Crystal; Symmetry; System; Functional; Result
SrPbSn2O6; #38; -1.5% strain applied along the [010] axis; DFT-PBE; "cell length a 4.216 Å; unit-cell parameter b 8.089 Å; lattice parameter c 8.148 Å; mass density 7.508 g/cm3; mean NN distance 2.172 Å; minimum distance from Sn to its nearest neighbors 2.039 Å"
AgSbF2Br2; #99; (001)-plane biaxial strain: -1%; PBE+D3(BJ); "cell length a 3.838 Å; lattice parameter c 8.624 Å; mass density 5.586 g/cm3; mean NN distance 2.478 Å; minimum distance from Sb to its nearest neighbors 2.170 Å; largest Sb–ligand distance in the first coordination shell 2.170 Å"
PbHgSeTe; R3m; -; DFT-PBE; "cell length a 4.423 Å; lattice parameter c 21.16 Å; mass density 8.537 g/cm3; mean NN distance 3.002 Å"
MnFe2CoGe2; P3m1; -; DFT-PBEsol; "cell length a 3.994 Å; lattice parameter c 4.951 Å; mass density 9.002 g/cm3; mean NN distance 2.417 Å"